When the gas-phase reaction TiCl3(O2CH) → TiCl3 + O2CH is calculated with CCSD(T)//PBE0-D3(BJ) (remark: not checked against measurements; a large T1 diagnostic; the program warned about an electronic state), the bond strength as the dissociation enthalpy at T = 298 K is 401.3 kJ/mol.